DFT results

| Formula | Space group | Method | Remark | Elastic Debye temperature [K] |
|---|---|---|---|---|
| PbCaSr2O | P4/mmm | MACE-MPA-0 (machine-learned potential) | - | 276.8 |
| Co2Hf2Mg3Ba2 | P2/m | PET-OMat-S (machine-learned potential) | - | 205.0 |
| L1₂-ordered Pd3Ag | - | PET-MAD-S 1.6 (machine-learned potential) | - | 261.8 |
| GaB3Sb2P2 | Cmm2 | DFT-PBEsol | doubtful: the k-mesh, or the interpolation on it, may be too coarse | 488.8 |